First-principles data

DFT-LDA gives V substituting for Ti in HfZrTiN3 in P3m1 (under +3% of biaxial strain in the (0001) plane, 1 in 4) (remark: doubtful: it includes the strain energy of another functional's geometry) a substitution energy of 1.74 eV.
GGA-PBEsol gives Ga substituting for Ge (next to 4 Ge) in Ge3Si in P63mc (1 in 24) a substitution energy of 0.12 eV.